First-principles data

(11-20) Ni2PAs surface in P-6m2, d_slab = 5.2 Å
functional: DFT (PBEsol)
vacuum work function: 4.83 eV

(010) PtNiGeSi surface in P21/m, d_slab = 3.6 Å
functional: DFT (r2SCAN)
vacuum work function: 4.68 eV

(010) LiAg3Pd2H4 surface in Amm2, d_slab = 6.9 Å
functional: DFT (PBE)
vacuum work function: 4.52 eV

(010) ZrTiC2 surface in Pmmn, d_slab = 4.6 Å
functional: DFT (PBEsol)
vacuum work function: 3.36 eV

(10-10) Sc2Al surface in P63/mmc, d_slab = 4.2 Å
functional: DFT (r2SCAN)
vacuum work function: 3.46 eV

Ge4Te3Se, Sb substituting for Te (SbTe) (site 2 of 2) in a sheet, 8.33% Sb-doped
functional: DFT (PBEsol)
vacuum work function: 4.38 eV

(11-20) AgIn surface in P-6m2, d_slab = 9.5 Å
functional: DFT (LDA)
vacuum work function: 4.12 eV

HfTe2 in P-3m1, 2D form, 5 layers thick
functional: DFT (LDA)
vacuum work function: 4.96 eV

NiAl5 in P2/m, (001) surface, 19.7 Å film
functional: DFT (r2SCAN)
remark: doubtful: the cells may differ in a second way, such as a distortion that only some of them made, so their differences needn't come from the stated change
vacuum work function: 4.13 eV

(11-20) AgAl surface in P-6m2, d_slab = 7.4 Å
functional: PBE+D3(BJ)
vacuum work function: 4.19 eV

(100) orthorhombic PtSi surface, d_slab = 8.5 Å
functional: RPBE
vacuum work function: 4.76 eV
observed: PtSi (Pnma): work function 5.4 eV (300 K)

alpha-Ta2C in P-3m1, (11-20) surface, 6.2 Å film
functional: DFT (PBE)
vacuum work function: 3.66 eV

(10-10) RuNi surface in R-3m, d_slab = 6.1 Å
functional: DFT (PBE)
vacuum work function: 4.78 eV

(100) D022 TiAl3 surface, d_slab = 7.6 Å
functional: DFT (LDA)
vacuum work function: 4.22 eV

InAs, (110)-cut slab, ≈11 Å thick, As → N substitution at the outermost As sites
functional: DFT (PBE)
vacuum work function: 4.57 eV

NbMoSe4, 2D form
functional: rev-vdW-DF2
vacuum work function: 5.66 eV